DFT results

La2O3(0001) (hexagonal phase, clean surface), Hf atom (bonded to 4 N, and to O of the surface) of intact adsorbed Hf(NMe2)4, coverage = 0.83/nm2 by r2SCAN ΔSCF on r2SCAN+rVV10 geometries (remark: its lab check passed, but had no case like this; its calibration, in a metal, may not carry over; a little less sure, as it converged slowly; less sure for a transition metal in a compound) -> binding energy Eb of the hafnium 4f7/2 level with respect to the vacuum level of the surface without adsorbates (calibrated to one measured line) 19.90 eV
clean (001) face of HfO2 in the monoclinic phase, surface Hf atom (bonded to 6 O and H; 1.2 Å below the adsorbate-free surface's top heavy atom) beside intact adsorbed SiH4, coverage = 0.95/nm2 by r2SCAN ΔSCF on r2SCAN+rVV10 geometries (remark: its lab check passed, but had no case like this; the surface is metastable, as it has a lower form; its calibration, in a metal, may not carry over; at best metastable, as a reacted form is lower; a bond of the surface opens; less sure for a transition metal in a compound) -> binding energy Eb of the hafnium 4f7/2 level with respect to the vacuum level of the surface without adsorbates (calibrated to one measured line) 22.19 eV
diamond(111), with one H on each top C atom, Hf atom (in Cl3Hf; bonded to 3 Cl, and to C of the surface) of the adsorbed product of the step C-H* + HfCl4 → C-HfCl3* + HCl, coverage 1.14 per nm² by HSE06 ΔSCF on r2SCAN+rVV10 geometries (remark: its lab check passed, but had no case like this; its calibration, in a metal, may not carry over; the product may have lower forms; less sure, as electrons probably drifted into a level that the hole pulls down; less sure for a transition metal in a compound) -> binding energy Eb of the hafnium 4f7/2 level with respect to the vacuum level of the surface without adsorbates (calibrated to one measured line) 21.55 eV
clean β-Si3N4(10-10) slab, Hf atom (bonded to 4 N, and to N of the surface) of intact adsorbed Hf(NMe2)4, coverage = 0.76/nm2 by r2SCAN ΔSCF on r2SCAN+rVV10 geometries (remark: its lab check passed, but had no case like this; its calibration, in a metal, may not carry over; at best metastable, as a reacted form is lower; a bond of the surface opens; less sure, as electrons probably drifted into a level that the hole pulls down; less sure for a transition metal in a compound) -> binding energy Eb of the hafnium 4f7/2 level with respect to the vacuum level of the surface without adsorbates (calibrated to one measured line) 22.68 eV
clean (0001) surface of ruthenium, Hf atom (bonded to H and 8 C, and to 4 Ru of the surface) of intact adsorbed HfCp2Me2, coverage = 0.99/nm2 by RPBE ΔSCF on r2SCAN+rVV10 geometries (remark: its lab check passed, but had no case like this; partly dissociated, with a bond stretched by over 18%; its calibration, in a metal, may not carry over; less sure for a transition metal in a compound) -> Hf 4f7/2 BE (vs. EF, one-point calibration to experiment) 15.28 eV
In2O3(111) (bixbyite, clean surface), Hf atom (bonded to 4 N, and to O of the surface) of intact adsorbed Hf(NEtMe)4, coverage = 0.56/nm2 by r2SCAN ΔSCF on r2SCAN+rVV10 geometries (remark: its lab check passed, but had no case like this; its calibration, in a metal, may not carry over; less sure for a transition metal in a compound) -> binding energy Eb of the hafnium 4f7/2 level with respect to the vacuum level of the surface without adsorbates (calibrated to one measured line) 20.90 eV